Simulation summary

PET-OMat-S (machine-learned potential) run on CSi5 (P3m1, trigonal) finished: volume = 16.8 Å³/atom